First-principles data

At the r²SCAN+rVV10 level, Zn at the Cu(111)/h-BN interface (coherent, 2 BN layers) (lowest-energy site, one solute atom per 0.66 nm², 1:1 surface unit cell match, twist angle 0°, BN strain 0.7% and 0.7%) (remark: an idealized interface, with no sites tried inside the BN) shows a shortest Zn–Cu interatomic distance involving the solute of 2.53 Å, a shortest Zn–N interatomic distance involving the solute of 3.07 Å, a shortest Zn–B interatomic distance involving the solute of 3.39 Å, a Bader charge on the Zn solute atom of 0.20 e and a Voronoi cell volume of the Zn solute of 14.3 Å3.